Calculated properties

La3Po4 [Cmmm] was studied in PBEsol, quasi-harmonic to first order, where its mean linear thermal expansion from 300 to 1000 K by PBEsol equals 12.0 10⁻⁶/K, its mean linear thermal expansion at 300 K by PBEsol equals 11.7 10⁻⁶/K, its mean Grüneisen parameter at 300 K by PBEsol equals 1.16 and its thermal pressure coefficient at 300 K by PBEsol equals 1.23 MPa/K.
ErSi [Cmcm] was studied in PBEsol, quasi-harmonic to first order, where its mean linear thermal expansion from 300 to 1000 K by PBEsol equals 9.7 10⁻⁶/K, its mean linear thermal expansion at 300 K by PBEsol equals 9.1 10⁻⁶/K and its mean Grüneisen parameter at 300 K by PBEsol equals 1.43.
Sc2Pd6H [P4/mmm] was studied in PBEsol, quasi-harmonic to first order, where its mean linear thermal expansion from 300 to 1000 K by PBEsol equals 14.2 10⁻⁶/K, its mean linear thermal expansion at 300 K by PBEsol equals 13.1 10⁻⁶/K, its mean Grüneisen parameter at 300 K by PBEsol equals 2.38 and its thermal pressure coefficient at 300 K by PBEsol equals 6.56 MPa/K.
Y4H5 [P-42m] was studied in PBEsol, quasi-harmonic to first order, where its mean linear thermal expansion from 300 to 1000 K by PBEsol equals 11.1 10⁻⁶/K, its mean linear thermal expansion at 300 K by PBEsol equals 6.9 10⁻⁶/K and its mean Grüneisen parameter at 300 K by PBEsol equals 0.90.
La3HfBi5 [P63/mcm] was studied in PBEsol, quasi-harmonic to first order, where its mean linear thermal expansion from 300 to 1000 K by PBEsol equals 13.4 10⁻⁶/K, its mean linear thermal expansion at 300 K by PBEsol equals 13.3 10⁻⁶/K, its mean Grüneisen parameter at 300 K by PBEsol equals 1.74 and its thermal pressure coefficient at 300 K by PBEsol equals 2.44 MPa/K.